Computed values

Within SevenNet-l3i5 (machine-learned potential), Mo2Al [P6_3/mmc, #194] is found to have an elastic stiffness constant C44 of 11.35 GPa, an isotropic Poisson ratio (VRH) of 0.435, a v_L (polycrystal) of 5.483 km/s, a shear sound speed (polycrystalline) of 1.863 km/s and a Debye temperature (elastic) of 253.5 K.
InAl3P2As2 [R3m] (at 2 GPa) was studied in r2SCAN meta-GGA, where its lattice parameter a equals 3.986 Å, its lattice parameter c equals 39.06 Å, its density ρ equals 3.776 g/cm³, its average nearest-neighbor distance equals 2.396 Å, its d_min(In–first shell) equals 2.488 Å and its first-shell In bond distance (max.) equals 2.609 Å.
Within r2SCAN meta-GGA, AgAlSiSe4 [I-4, #82] (-1% strain applied along the [001] axis) is found to have a lowest optical phonon frequency at Γ (imaginary shown as negative) of 50.11 cm⁻¹, a mean clamped-ion dielectric constant of 6.221, a static refractive index n(0) averaged over directions of 2.494 and a birefringence Δn (n_e − n_o) of -0.056.
Within EAM (force field), TiCoNiAl [F-43m, #216] is found to have an elastic stiffness constant C11 of 107.4 GPa, an elastic stiffness constant C12 of 111.5 GPa and an elastic stiffness constant C44 of 67.28 GPa.